Q: What does a mean-field microkinetic model on rev-vdW-DF2 (worse than guessing on published processes) give for the thermal ALD process for Al3Sc with ScCl3 as the first precursor and AlH(CH3)2 as the second reactant on Al- and Sc-co-terminated Al3Sc(111) (doses: 10 Pa for 2 s then 100 Pa for 10 s, with 5 s purges) (remark: this model missed its lab check; saturation is unsure, as dense layers rebuild the surface; the cycles deposit an excess of the co-reactant's metal, with solid C favoured; the co-reactant alone keeps depositing its own metal; growth may be false, as a reactant would probably just condense)?
A: The net GPC (Al, 200 °C) is 670 atoms/nm², the net GPC (Sc, 200 °C) is 0.00 atoms/nm², the net GPC (Al, 300 °C) is 76000 atoms/nm² and the net GPC (Sc, 300 °C) is 0.014 atoms/nm².

Q: What does PBEsol (partly with r²SCAN force constants) + T-matrix and Boltzmann transport give for a C_{i} center in Si (silicon) (charge state q = 0) (remark: the same calculation in r2SCAN missed its lab check; rough, as its electronic state depends on the k-points; rough, as it relaxed to another structure than r2SCAN's; that move may be an artifact of one k-point; rough, as its distortion may be an artifact of one k-point)?
A: The phonon thermal conductivity at 300 K and a defect density of 1 × 10¹⁷ cm⁻³ is 130 W/m-K, the κ_lat(300 K) at a defect concentration of 1×10¹⁸ cm⁻³ is 124 W/m-K, the phononic thermal conductivity at 300 K with 1 × 10¹⁹ defects per cubic centimetre is 96.0 W/m-K and the lattice thermal conductivity (LTC) with 1 × 10^20 defects/cm^3 at T = 300 K is 48.2 W/m-K.